Calculations on PuTl2KF6 (space group P-1, triclinic) with r²SCAN+U yield a magnetization of 0.28 T. Calculations on CrCoSe3 (space group Cmc21, orthorhombic) with r²SCAN yield a magnetization of 0.53 T and a spin polarization of the density of states at the Fermi level of 29 %. Calculations on Pt4Fe3Mo (space group Pmma, orthorhombic) with r²SCAN yield a magnetization of 0.97 T and a spin polarization of the density of states at the Fermi level of -30 %. Calculations on CrCsP2OS6 (space group C2, monoclinic) with r²SCAN+rVV10 yield a magnetization of 0.13 T. With r²SCAN, we obtain for Al2Zn4Sc3 (space group C2/m, monoclinic) a magnetization of 0.056 T and a spin polarization of the density of states at the Fermi level of 10 %. Calculations on Sc3Se (space group I-4, tetragonal) with r²SCAN yield a magnetization of 0.085 T and a spin polarization of the density of states at the Fermi level of 26 %. Calculations on PtCo2Fe (space group I-4m2, tetragonal) with r²SCAN yield a magnetization of 1.67 T and a spin polarization of the density of states at the Fermi level of -61 %. Calculations on PtIrCrV (space group Pmmm, orthorhombic) with r²SCAN yield a magnetization of 0.31 T and a spin polarization of the density of states at the Fermi level of -38 %. With r²SCAN, we obtain for δ-TiH2 a magnetization of 0.12 T and a spin polarization of the density of states at the Fermi level of 11 %. Calculations on Al2EuCl8 (space group P2/c, monoclinic) with r²SCAN+rVV10 yield a magnetization of 0.28 T. With r²SCAN, we obtain for SnRh4Mn3 (space group I4/mmm, tetragonal) a magnetization of 1.36 T and a spin polarization of the density of states at the Fermi level of 45 %. Calculations on IrCr5 (space group P4/mmm, tetragonal) with r²SCAN yield a magnetization of 0.44 T and a spin polarization of the density of states at the Fermi level of 87 %. Calculations on CdLiK2F6 (space group Fm-3m, cubic) with r²SCAN yield a magnetization of 0.083 T and a spin polarization of the density of states at the Fermi level of -100 %. With r²SCAN+rVV10, we obtain for C24H34CoN2O10 (space group P-1, triclinic) a magnetization of 0.059 T. Calculations on Ti2PaSr3O9 (space group P-3m1, trigonal) with r²SCAN yield a magnetization of 0.057 T and a spin polarization of the density of states at the Fermi level of 100 %. With r²SCAN, we obtain for Rh6RuV (space group P4/mmm, tetragonal) a magnetization of 0.24 T and a spin polarization of the density of states at the Fermi level of 21 %. With r²SCAN, we obtain for RhLaSbO6 (space group P312, trigonal) a magnetization of 0.094 T. Calculations on VTiO4 (space group C2, monoclinic) with r²SCAN+U yield a magnetization of 0.17 T. With r²SCAN+U, we obtain for Cr4Mn3BaO12 (space group Im-3, cubic) a magnetization of 1.31 T and a spin polarization of the density of states at the Fermi level of 100 %. Calculations on Ru6Cu3Sb8 (space group P-3m1) with r²SCAN yield a magnetization of 0.018 T and a spin polarization of the density of states at the Fermi level of 31 %. Calculations on Pd14AgTe (space group Amm2) with r²SCAN yield a magnetization of 0.11 T and a spin polarization of the density of states at the Fermi level of -29 %. Calculations on Sr2LaNi9 (space group R-3m) with r²SCAN yield a magnetization of 0.15 T and a spin polarization of the density of states at the Fermi level of -44 %. Calculations on Mn5LiBr12 (space group C2/m, monoclinic) with r²SCAN+U+rVV10 yield a magnetization of 0.59 T and a spin polarization of the density of states at the Fermi level of 100 %. With r²SCAN, we obtain for NaPa2WO8 (space group Cmmm) a magnetization of 0.069 T. With r²SCAN, we obtain for Au4Sr8Ba (space group C2/m, monoclinic) a magnetization of 0.009 T and a spin polarization of the density of states at the Fermi level of 3 %. With r²SCAN, we obtain for CoFeAcB2 (space group I-4m2, tetragonal) a magnetization of 0.036 T and a spin polarization of the density of states at the Fermi level of -20 %. Calculations on Y3RhSn2 (space group Pnma) with r²SCAN yield a magnetization of 0.023 T and a spin polarization of the density of states at the Fermi level of 35 %. With r²SCAN+U, we obtain for MnNiZnO4 (space group P4122, tetragonal) a magnetization of 0.16 T. In experiments on MnNiZnO4 (spinel, Fd-3m), the saturation moment per atom is 0.124 μB. Calculations on MoMnMg2O6 (space group P1, triclinic) with r²SCAN+U yield a magnetization of 0.55 T. With r²SCAN+U, we obtain for VNiCa2O6 (space group P21/m, monoclinic) a magnetization of 0.11 T and a spin polarization of the density of states at the Fermi level of 100 %. With r²SCAN+U, we obtain for PuZnKBr6 (space group P-31c, trigonal) a magnetization of 0.18 T. Calculations on Li4NiMn3P4O16 (space group Pm, monoclinic) with r²SCAN+U yield a magnetization of 0.12 T.